## TaN (P-62m), Cᵢ diffusion, resting state: C_N + kicked-out N
PBEsol on rescaled r²SCAN geometries results
remark: not checked against measurements; the lowest interstitial has a host atom off its site, which may take a high barrier to reach; in the undisturbed crystal it would dissolve less, bind to vacancies much more strongly and perhaps move faster; a lower path may have been missed; reaching this path from the most stable site may cost more
classical energy barrier to three-dimensional migration (no ZPE): 4.85 eV
energy barrier to diffusion in 3D with zero-point vibrational energy from r2SCAN: 4.83 eV